Computed values

Compound, Method, Remark, ε(0)
amorphous Si0.61Al0.33B0.06O1.8, DFT (r2SCAN), a learned potential made the glass, 4.702
amorphous Te0.43As0.26Ge0.21Se0.1, DFT (r2SCAN), a learned potential made the glass, 18.212
amorphous Hf0.66Sc0.2Zr0.14O1.9, DFT (r2SCAN), a learned potential made the glass, 19.018
amorphous Si0.59Ge0.3B0.11O1.95, DFT (r2SCAN), a learned potential made the glass, 4.125
amorphous zinc indium oxide (In/(Zn+In) = 0.28), DFT (r2SCAN), a learned potential made the glass, 13.992
amorphous Se0.72S0.14Si0.08Ge0.06, DFT (r2SCAN), a learned potential made the glass, 6.746
amorphous Ge35As30Se35, DFT (r2SCAN), a learned potential made the glass, 14.317
amorphous B0.63Si0.19Al0.18O1.6, DFT (r2SCAN), a learned potential made the glass, 4.123
amorphous Al0.52Ge0.48O1.74, DFT (r2SCAN), a learned potential made the glass, 8.413
amorphous Te0.38Ge0.36As0.26, DFT (r2SCAN), a learned potential made the glass, 25.116
"amorphous SiBCH (atomic ratio Si:B:C:H = 14:52:14:20, density 2.063 g/cm³)", DFT (r2SCAN), a learned potential made the glass, 12.739
amorphous Ta0.75Hf0.19La0.06O2.35, DFT (r2SCAN), a learned potential made the glass, 18.649
amorphous Ge0.28Te0.28Se0.25Sb0.19, DFT (r2SCAN), a learned potential made the glass, 31.550
amorphous Si77Zr12Ba11 oxynitride with 47% N, DFT (r2SCAN), a learned potential made the glass, 9.311
amorphous Se0.59Ge0.22Sb0.14Sn0.05, DFT (r2SCAN), a learned potential made the glass, 19.244
"amorphous indium zinc gallium oxide (Zn/(In+Zn+Ga) = 0.35, Ga/(In+Zn+Ga) = 0.23)", DFT (r2SCAN), a learned potential made the glass, 16.158
amorphous Ge15Se68Te17, DFT (r2SCAN), a learned potential made the glass, 11.581
amorphous S0.64Se0.23Ge0.13, DFT (r2SCAN), a learned potential made the glass, 5.764
amorphous Zn49In38Ge13 oxide, DFT (r2SCAN), a learned potential made the glass, 14.208
amorphous Si0.45B0.3Ge0.25O1.85, DFT (r2SCAN), a learned potential made the glass, 3.962
amorphous Al0.52Zr0.21P0.15Sr0.12O1.7, DFT (r2SCAN), a learned potential made the glass, 10.600
amorphous aluminum lanthanum silicon oxynitride (Al0.36La0.32Si0.32O0.973N0.458), DFT (r2SCAN), a learned potential made the glass, 14.438
amorphous indium zinc oxide (Zn/(In+Zn) = 0.38), DFT (r2SCAN), a learned potential made the glass, 13.643
amorphous Al0.66Hf0.25La0.09O1.62, DFT (r2SCAN), a learned potential made the glass, 13.053